DFT results

- bare a-HfO2, reaction Ru(tmm)(CO)3 → RuC7H6O3* (in which its C bonds to the surface's O; Ru(tmm)(CO)3 = tricarbonyl(trimethylenemethane)ruthenium), 1.19 nm² cell, gas at 10 Pa: transition-state theory on rev-vdW-DF2//r2SCAN+rVV10 (remark: this method missed its lab check on sticking probabilities; one patch of a glass that a learned potential made; the adsorbed molecule has a nearly broken bond; the product can fall back, so it assumes a further step that takes 1 s) log10 of the net rate per site in s⁻¹, ignoring competing reactions (150 °C) -3.3, log10 of the net rate per site in s⁻¹, ignoring competing reactions (250 °C) -5.6, log10 of the net rate per site in s⁻¹, ignoring competing reactions (350 °C) -7.2, log10 of the net rate per site in s⁻¹, ignoring competing reactions (450 °C) -8.3
- bare Cu(111), reaction Ru(C6H6)(chd) → C12H13Ru* + H* (by C-H scission; Ru(C6H6)(chd) = (benzene)(1,3-cyclohexadiene)ruthenium) at a full inhibitor layer of butanethiol (bound by BuSH → C4H9S* + ½ H2; 6.1 per nm²), less one molecule per cell,, 1.48 nm² cell, gas at 10 Pa: transition-state theory on r2SCAN+rVV10 (remark: not checked against measurements; assumes that the H is carried off; with estimated vibrations) log10 of the net rate per site in s⁻¹, ignoring competing reactions (150 °C) -23.6, log10 of the net rate per site in s⁻¹, ignoring competing reactions (250 °C) -19.2, log10 of the net rate per site in s⁻¹, ignoring competing reactions (350 °C) -16.2